Simulation summary

Compound  Space group  System  Functional  Remark  Result
an interstitial O2 molecule in amorphous In-Ga-Zn oxide (In:Ga:Zn = 2:1:3)  -  charge -1, as a superoxide ion, with O bonded to Zn at 2.01 Å, and O bonded to Zn at 2.08 Å  DFT-r2SCAN  a learned potential made the glass; in a larger cell the conduction band may take its electrons  O–O bond length 1.326 angstrom; highest local vibrational mode frequency of the defect (harmonic, frozen host) 1197 1/cm; ⟨q_Bader⟩ of those O atoms -0.41 e
amorphous ternary oxide containing gallium and zinc in a mole ratio of 1 to 5  -  Zn atom (neighbours O at 1.95, 2.00, 2.05 and 2.07 Å; nearest metal Zn at 2.74 Å; 3.98 Å from the defect) at an O vacancy (charge +1; the missing O was bonded to 4 Zn; nearest metals Zn at 1.8 Å, Zn at 2.1 Å, Zn at 2.3 Å, Zn at 2.5 Å and Zn at 3.4 Å)  DFT-r2SCAN  not checked against measurements; a learned potential made the glass; the isotropic part lacks core polarization; this form is never the stable one in HSE06  ⁶⁷Zn Fermi contact coupling constant 12.7 MHz; smallest-magnitude ⁶⁷Zn A-tensor principal component 12.1 MHz; ⁶⁷Zn hyperfine tensor eigenvalue of second-largest magnitude 12.4 MHz; ⁶⁷Zn hyperfine principal value (largest in magnitude) 13.6 MHz
intermediate in the aqueous cleavage of the Si-C bond of Si(OH)3-CH=CH2 (a cluster model of a low-k film, as made or after a plasma) by F⁻  -  3 further explicit waters, etchant at 1 mol/L, associative path; at this point: adduct  ωB97M-V/SMD//B3LYP-D4  -  Wiberg index of the scissile Si–C bond to the leaving group 0.73; partial charge on the central Si from IAO population analysis 1.80 e; q_IAO(leaving C) -0.59 e; Wiberg bond index of the newly formed Si–F bond 0.43
dimer-reconstructed Si(100)-(2×1) surface with each dimer atom capped by one H  -  etch step (*Si)2(*SiH)SnF + HF(g) + H2O(g) → (*Si)(*SiH)SnF2 + *SiH + H2O(g) (HF breaking the Sn-Si back bond, with H2O as the proton's relay; Sn in place of the reacting Si atom), cell area 1.18 nm²  rev-vdW-DF2//r2SCAN+rVV10  r2SCAN+rVV10 missed its lab check on barriers  E(TS) − E(adsorbed state) 1.51 eV; relative energy of the transition state, with the separated reactants as zero 0.46 eV; transition-state energy relative to the adsorbed products 0.98 eV
reaction Ti(N(CH3)2)2Cp(NH)* → Ti(N(CH3)2)Cp(NH)* + N(CH3)2* on N/Ti-terminated TiN(100)  -  -  r2SCAN+rVV10//rev-vdW-DF2  the same calculation in rev-vdW-DF2 missed its lab check  reaction barrier measured from the adsorbed reactant 0.58 eV
RuO3⁻ formation by electron attachment to gas-phase RuO4 with loss of a neutral oxygen atom  -  -  CCSD(T)//ωB97X-D3(BJ)  not checked against measurements; a large triples correction  0 K thermochemical limit for the reaction 1.09 eV
zinc orthostannate (Zn2SnO4)  P4122  Y_Zn, substitutional on Wyckoff letter c (multiplicity 4), oxygen coordination number 4, mean neighbour distance 1.99 Å  DD-RSH-CAM  a further charge may be stable; this method missed its lab check  most positive thermodynamically stable charge state 1 e; q_min (lowest stable charge state) 0.00 e
gas-phase ion-pair formation e⁻ + SnH2(OMe) → SnH(OMe)⁺ + H⁻ + e⁻  -  -  r2SCAN-D4//ωB97X-D3(BJ)  not checked against measurements  0 K thermochemical limit for the reaction 9.30 eV
amorphous indium gallium zinc oxide with an atomic ratio of In:Ga:Zn = 4:1:1  -  In atom (bonded to 6 O; 3.97 Å from the defect) at an O vacancy holding two H (charge 0; as two H on metals; the missing O was bonded to 3 In and 1 Ga; nearest metals In at 2.2 Å, In at 2.2 Å, In at 2.2 Å, Ga at 2.3 Å and In at 3.1 Å)  LAK on r2SCAN geometries  such values missed their lab check, which had only other elements; a learned potential made the glass; the sign means little, as η is near 1  ¹¹⁵In NMR quadrupolar coupling parameter C_Q 310 MHz
single Rh adatom at an Mn-substituted A-type step of Rh(111), with every second edge atom replaced by Mn  -  -  RPBE  the same calculation in r2SCAN+rVV10 missed its lab check on metal adatoms; the adatom is metastable, as it's lower once it enters or rearranges the surface; the added element's arrangement is assumed  adatom adsorption energy at the lower step edge, referenced to the isolated atom (negative if bound) -4.722 eV
V_O near the a-HfO2/a-Al2O3 interface  -  5.2 Å from interface 2 in a-HfO2, coordinated by 4 Hf  DFT-HSE06  one site in one model; a lower structure may be missing; this method missed its lab check  defect level (+2/0) above EV of a-HfO2 3.84 eV; EC − Et (+2/0, a-HfO2) 1.71 eV; defect level (+2/0) above EV of a-Al2O3 3.58 eV; EC − Et (+2/0, a-Al2O3) 1.86 eV
NiAl  Pm-3m  Ni on Al's site  PBEsol + defect scattering theory  not checked against measurements  Δρ0/c in the dilute limit 3.58 μΩ cm per at.%
amorphous form of InGaZnO4  -  O atom (bonded to 2 In and 1 Zn; 3.62 Å from the defect) at an O vacancy holding two H (charge +2; as one H on metal and a hydroxyl; the missing O was bonded to 2 In and 1 Zn; nearest metals In at 2.0 Å, In at 2.3 Å, Zn at 2.7 Å, Ga at 3.4 Å and Ga at 3.6 Å)  DFT-r2SCAN  not checked against measurements; a learned potential made the glass; the structure isn't a minimum in HSE06; without the cell's charged background, about 0.2 eV higher per unit of positive charge; with the core hole its sign may differ  initial-state chemical shift of the O 1s binding energy from its mean in the defect-free film -0.35 eV; initial-state contribution to the O 1s binding energy shift, referenced to the same atom with no defect present -0.09 eV
bare W(110) surface  -  reaction MoCp2H2 → MoH(C5H5)2* + H* (MoCp2H2 = bis(cyclopentadienyl)dihydridomolybdenum) at a full inhibitor layer of (dimethylamino)trimethylsilane (bound by SiMe3(NMe2) → SiC5H14N* + ½ H2; 2.0 per nm²), supercell area of 1.48 nm²  optB88-vdW//r2SCAN+rVV10  not checked against measurements; the inhibitors move aside, over an unknown barrier  reaction energy to the adsorbed products, relative to the separated reactants -0.65 eV
Ru(0001), with a quarter layer of O in hcp hollows (2×2)  -  reaction Ru(tmm)(CO)3 → Ru(tmm)(CO)2* + CO* (Ru(tmm)(CO)3 = tricarbonyl(trimethylenemethane)ruthenium), 1.01 nm² cell, gas at 10 Pa  transition-state theory on r2SCAN+rVV10  this method missed its lab check on sticking probabilities; the product can fall back, so it assumes a further step that takes 1 s  base-10 logarithm of the per-site net rate in s⁻¹ at 150 °C, assuming no competing reactions 1.2; base-10 logarithm of the per-site net rate in s⁻¹ at 250 °C, assuming no competing reactions 1.1; base-10 logarithm of the per-site net rate in s⁻¹ at 350 °C, assuming no competing reactions 1.1; base-10 logarithm of the per-site net rate in s⁻¹ at 450 °C, assuming no competing reactions 1.0
gas-phase reaction BCl2(NH2) → BCl(NH2) + Cl  -  -  a collision-limit estimate on r2SCAN-D4//PBE0-D3(BJ)  not checked against measurements  log10 of the upper limit to the high-pressure-limit rate constant (s⁻¹) at 200 °C -36.8; log10 of the upper limit to the high-pressure-limit rate constant (s⁻¹) at 300 °C -27.4; log10 of the upper limit to the high-pressure-limit rate constant (s⁻¹) at 400 °C -20.7
bilayer of α-In2Se3-type Ga2Se3 (fourfold side down) in AbBcA BcCaB stacking  -  stacking listed bottom to top, anions in uppercase  HSE06 on r2SCAN+rVV10 geometries  not checked against measurements  top of the valence band at 0.32 of the distance from Γ to M referred to the vacuum level above -6.627 eV; layer 1 contribution to the VBM (layers counted from the bottom) 0.00 %; layer 2 contribution to the VBM (layers counted from the bottom) 100 %; Γ-point CB edge position vs. top vacuum level -6.023 eV; wavefunction weight on layer 1 from the bottom at the conduction band edge Ec 96 %; wavefunction weight on layer 2 from the bottom at the conduction band edge Ec 4 %
an isolated pair of neutral O and Rh atoms  -  lowest electronic state found, head-on collision, by centre-of-mass energy  scalar-relativistic MP2  not checked against measurements  turning-point distance for a collision energy of 1 eV 1.314 angstrom; turning-point distance for a collision energy of 3 eV 1.275 angstrom; turning-point distance for a collision energy of 10 eV 1.179 angstrom; turning-point distance for a collision energy of 30 eV 1.030 angstrom; turning-point distance for a collision energy of 100 eV 0.826 angstrom; turning-point distance for a collision energy of 300 eV 0.642 angstrom
amorphous indium gallium zinc oxide with an atomic ratio of In:Ga:Zn = 1:1:2  -  In atom (bonded to 6 O; 3.74 Å from the defect) at an O vacancy holding two H (charge 0; as two H on metals; the missing O was bonded to 1 In and 3 Zn; nearest metals Zn at 1.8 Å, In at 2.1 Å, Zn at 2.1 Å, Zn at 2.6 Å and Zn at 3.5 Å)  LAK on r2SCAN geometries  such values missed their lab check, which had only other elements; a learned potential made the glass  ¹¹⁵In NMR quadrupolar coupling parameter C_Q -334 MHz
B-doped wurtzite Ga0.75Sc0.25N with B on 8.33% of cation sites  -  stress-free, Ga32Sc12B4N48 SQS supercell, one configuration, monodomain  DFT-HSE06  not checked against measurements  elastic stiffness C11 280 GPa; elastic stiffness C12 129 GPa; elastic stiffness C13 114 GPa; elastic stiffness C33 272 GPa; elastic stiffness C44 83 GPa
a stack of α-In2Se3-type In2S3 (fourfold side up), α-In2Se3-type In2S3 (fourfold side down) and α-In2Se3-type In2S3 (fourfold side down) (bottom to top) in AcBbA BcCaB CaAbC stacking  -  sites lettered from the bottom, anions in capitals  r2SCAN+rVV10  not checked against measurements  lattice constant (fixed at the monolayer value) 3.868 angstrom; magnitude of the electrostatic potential step across a lone α-In2Se3-type In2S3 layer on this lattice 1.64 V
OH-terminated amorphous Al2O3 (7.2 OH nm⁻²)  -  tetrakis(dimethylamido)hafnium adsorbed on a full inhibitor layer of acetic acid (bound by AcOH + OH* → C2H3O2* + H2O; 5.4 per nm²), supercell area of 1.11 nm²  transition-state theory on ωB97M-V//r2SCAN+rVV10  not checked against measurements; one patch of a glass that a learned potential made; the reference layer relaxed to a lower form; the slab has a lower form; with estimated vibrations  log10 k_des (k_des in s⁻¹) for desorption of the intact molecule at 150 °C 10.1; log10 k_des (k_des in s⁻¹) for desorption of the intact molecule at 250 °C 12.4
CoSi2(111) (bare, Si-Co-Si termination)  -  F atom (bonded to Si of the surface; one of 3 alike) of reacted SF4 (split into FS (on Co and Si) and 3 × F (on Si)), surface coverage 0.91 nm⁻²  r2SCAN+rVV10  other products may be lower  F(adsorbate)-Si(surface) bond distance 1.60 angstrom; vertical position with respect to the top non-H surface atom prior to adsorption 1.4 angstrom
cubic BAs  F-43m  C on As's site, charge -1  DFT-r2SCAN  such values missed their lab check  average change in arsenic 3d binding energy from its perfect-crystal value for 12 atoms 3.3 Å from the defect center (initial-state approximation) -0.47 eV